Computed values

Ni2PdAgIn2 (Amm2) by MACE-MPA-0 (machine-learned potential) -> min. optical phonon freq. at Γ (imag. as negative) 22.90 cm⁻¹
Li4SnSiS6 (P1), +4.5% uniaxial strain along [100], other dimensions held by r²SCANh -> calculated energy band gap 3.41 eV
C6H6BrN (No. 11), at 6 gigapascals by rVV10 -> min. optical phonon freq. at Γ (imag. as negative) 41.92 cm⁻¹
MoNiCl6 (No. 148) by DFT-PBEsol -> volume per atom 20.0 Å^3/atom
SnZnAs2 (No. 43) by DFT-PBEsol -> calculated energy band gap 0.00 eV [experiment: SnZnAs2 (I-42d): band gap 0.73 eV]
PtNiBa2O6 (No. 156) by DFT-PBEsol -> formation energy -1.67 eV/atom
CrAs2 (No. 34), at 10 gigapascals by PBEsol+DMFT -> largest long-lived d-shell local moment in the paramagnetic state 2.360 μ_B, maximum equal-time d-shell moment 2.792 μ_B
Zn2GeTiP4 (No. 82) by SevenNet-0 (machine-learned potential) -> formation energy -0.30 eV/atom
Al3Ga4P2As5 (No. 44) by OFR2 -> conduction-band effective mass 0.13 m_e
GaAgSe2 (No. 31) by DFT-PBEsol -> density of states N(E) averaged over approximately EF ± 0.4 eV 0.089 states/eV per atom, relative energy E_rel (reference: I-42d ordering) 75.32 meV/atom
InNi5 (No. 65), NSP calculation by WC (remark: doubtful: it includes the strain energy of another functional's geometry) -> energy with respect to the ferromagnetically initialized state 5.21 meV per Ni atom
CaTeO3 (P21/c), on the lattice of SrTeO3 by MS2 -> calculated direct band gap 4.100 eV